DFT results

Calculations on Al(CH3CH(CH2)CH3)2Cp adsorbed on Al/Cu-terminated η2-CuAl(001) (axes b < c < a) with detailed balance with unit sticking on r2SCAN+rVV10//rev-vdW-DF2 (remark: the same calculation in rev-vdW-DF2 missed its lab check on binding energies; an adsorbate's ring lies on the surface, and has nearly left its metal) yield a log10 of the desorption rate constant in s⁻¹ (200 °C) of 1.2, a log10 of the desorption rate constant in s⁻¹ (300 °C) of 4.6 and a log10 of the desorption rate constant in s⁻¹ (400 °C) of 6.9.
Calculations on Ni(iPr-dad)2 adsorbed on Al-terminated Ni2Al3(10-11) (iPr-dad: 1,4-diisopropyl-1,4-diazabutadiene) with detailed balance with unit sticking on rev-vdW-DF2 (remark: this method missed its lab check on binding energies) yield a log10 of the desorption rate constant in s⁻¹ (200 °C) of -7.3, a log10 of the desorption rate constant in s⁻¹ (300 °C) of -2.7 and a log10 of the desorption rate constant in s⁻¹ (400 °C) of 0.6.
Calculations on AlCl2F surface species on a NiAl(100) slab with aluminum termination with detailed balance with unit sticking on rev-vdW-DF2 (remark: this method missed its lab check on binding energies) yield a log10 of the desorption rate constant in s⁻¹ (200 °C) of -11.5, a log10 of the desorption rate constant in s⁻¹ (300 °C) of -6.6 and a log10 of the desorption rate constant in s⁻¹ (400 °C) of -3.1.
Calculations on N(CH3)3 on Al-terminated D0₂₃-ZrAl3(110) with detailed balance with unit sticking on r2SCAN+rVV10//rev-vdW-DF2 (remark: the same calculation in rev-vdW-DF2 missed its lab check on binding energies) yield a log10 of the desorption rate constant in s⁻¹ (200 °C) of 4.3, a log10 of the desorption rate constant in s⁻¹ (300 °C) of 6.4 and a log10 of the desorption rate constant in s⁻¹ (400 °C) of 7.8.